Formula & Symmetry & System & Theory & Result \\
\hline
Bi$_3$LaO$_6$ & P2$_1$, No. 4 & - & r2SCAN+rVV10 & density 8.63 g/cm³; energy above competing phases 55 meV/atom; cohesive energy 4.82 eV/atom \\
PdSnF6 & R-3 & (11-26) surface & r2SCAN & surface energy 0.68 J/m² \\
BaRh2SiS6 & Cc & - & r2SCAN & formation energy -1.06 eV per atom \\
Ti$_2$CrTe$_2$ & I4/mmm, No. 139 & - & r2SCAN & formation energy -0.42 eV per atom \\
Rb8Ba6Lu6PdTe7O42 & R-3 & - & HSE06 & calculated band gap 1.57 eV \\
Zn3MnVN4 & P31m & - & r2SCAN & density 5.52 g/cm³; energy above competing phases 151 meV/atom; cohesive energy 3.87 eV/atom; states at Fermi level 0.26 per eV per atom \\
Co$_2$LaB$_2$ & I4/mmm, No. 139 & - & r2SCAN & magnetic moment 0.00 μB per atom \\
NbNiYO$_5$ & P2$_1$/c, No. 14 & - & r2SCAN+U & volume 11.8 Å³ per atom \\
ZrCr$_2$NiO$_6$ & Pc, No. 7 & - & r2SCAN+U & magnetisation 0.12 T; lead of parallel spins over the best other order -43 meV per magnetic atom \\
NbHf$_2$O$_6$ & P2$_1$/c, No. 14 & - & r2SCAN & magnetic moment 0.00 μB per atom \\
LuGa3 & I4/mmm & - & r2SCAN & magnetic moment 0.00 μB per atom \\
Si$_2$CO$_6$ & P2$_1$/c, No. 14 & - & r2SCAN+rVV10 & density 2.22 g/cm³; energy above competing phases 31 meV/atom; cohesive energy 6.29 eV/atom \\